Simulation summary

With rev-vdW-DF2, we obtain for TaW3Se8 (P-6m2) (+2% uniaxial strain along [11-20]) a DOS near EF (about ±0.4 eV) of 0.221 states/eV per atom, an E(ε) − E(0) of 4.011 meV atom⁻¹ and a uniaxial stress (tension positive) of 3.090 GPa.

With r²SCAN+D3(BJ), we obtain for Se7TeVW3 (P3m1, no. 156) a DOS near EF (about ±0.4 eV) of 0.088 states/eV per atom, a spin polarization ratio near the Fermi energy of -33.40 %, a Hill-averaged shear modulus GH of 34.32 GPa, a VRH Young's modulus of 83.63 GPa, an elastic stiffness c11 of 178.2 GPa and an elastic stiffness c12 of 43.20 GPa.

Calculations on FeMn5Ni6 (C2/m, no. 12) with r²SCAN (remark: doubtful: it relaxed to a cell whose proportions differ from the given one's by over 8%) yield a DOS near EF (about ±0.4 eV) of 0.516 states/eV per atom, a spin polarization ratio near the Fermi energy of -42.53 % and a max. atomic spin moment ms of 3.763 μ_B.

Calculations on CeIn2 (Cmmm, no. 65) with GAM yield a DOS near EF (about ±0.4 eV) of 2.674 states/eV per atom and a max. atomic spin moment ms of 1.279 μ_B.

Calculations on Ge8MoRu6W (R3, no. 146) with r²SCAN yield a DOS near EF (about ±0.4 eV) of 0.561 states/eV per atom.

With DFT-LDA, we obtain for Ge6NbTe8 (R-3, no. 148) a DOS near EF (about ±0.4 eV) of 0.463 states/eV per atom.

With GGA-PBEsol, we obtain for CuFe3 (P63/mmc, no. 194) a DOS near EF (about ±0.4 eV) of 1.126 states/eV per atom, a spin polarization ratio near the Fermi energy of 10.11 %, a max. atomic spin moment ms of 1.680 μ_B, a magnetocrystalline anisotropy K per atom (K > 0 for an easy axis) of -0.046 meV atom⁻¹, a MAE per unit volume (positive for easy-axis anisotropy) of -0.693 MJ/m³ and an orbital magnetic moment of the most magnetic element of 0.037 μ_B.

Calculations on MnNa2O4Sn (P2/m, no. 10) (NSP calculation) with r²SCAN-L yield a DOS near EF (about ±0.4 eV) of 0.707 states/eV per atom.

With HSE, we obtain for Ag3BiO4 (P1, no. 1) a DOS near EF (about ±0.4 eV) of 0.299 states/eV per atom.

Calculations on Np3Se4 (I-43d) (+2.4% uniaxial strain along [001]) with DFT-LDA yield a DOS near EF (about ±0.4 eV) of 2.727 states/eV per atom, a spin polarization ratio near the Fermi energy of 93.28 % and a max. atomic spin moment ms of 3.770 μ_B.

With HSE, we obtain for Au2Ni5Rh4 (P-1, no. 2) (using the Co2Rh4Ni5 cell parameters) a DOS near EF (about ±0.4 eV) of 0.373 states/eV per atom, a spin polarization ratio near the Fermi energy of -29.49 % and a max. atomic spin moment ms of 1.175 μ_B.

With GGA-PBEsol, we obtain for GaHfTi3Zr3 (P3m1, no. 156) a DOS near EF (about ±0.4 eV) of 1.068 states/eV per atom.

With GGA-PBEsol, we obtain for PdPt3Si4 (Pm, no. 6) a DOS near EF (about ±0.4 eV) of 0.250 states/eV per atom.

Calculations on Zr2CrMnCo2 (Cmcm) (-1.5% biaxial strain in the (100) plane) with r²SCAN (remark: doubtful: it relaxed to a cell whose proportions differ from the given one's by over 8%) yield a DOS near EF (about ±0.4 eV) of 0.791 states/eV per atom, a spin polarization ratio near the Fermi energy of -12.69 %, a max. atomic spin moment ms of 2.962 μ_B, an E(ε) − E(0) of 5.575 meV atom⁻¹ and a mean in-plane stress σ∥ (positive = tensile) of -3.708 GPa.

Calculations on Cd4S7Sn3 (Imm2, no. 44) with rev-vdW-DF2 yield a DOS near EF (about ±0.4 eV) of 0.115 states/eV per atom.

With HSE12s, we obtain for Ta2Sn2S7Se (P3m1) (at 2 GPa) a DOS near EF (about ±0.4 eV) of 0.250 states/eV per atom.